First-principles data

r²SCAN gives Zn₈I₂O₁₅ (space group P3̄1m) a G of 58 GPa and a Young's modulus of elasticity of 154 GPa.
r²SCAN gives Cd₄HgW₂V₅Ti₂ (space group P4/mmm) (spin-unpolarized) a ρ of 9.51 g/cm^3, a crystal binding energy relative to isolated atoms of 3.82 eV per atom and a N(E_F) of 0.766 per eV per atom.
PET-MAD gives the (001) surface of Ni2Pd6CuAu3Al6 (space group Cm) an E_ads(CH₄, molecular) (MLIP energies and geometries) of -0.18 eV.
r²SCAN predicts that AgInGeSe2S2 (space group C2) has a theoretical bandgap of 1.69 eV.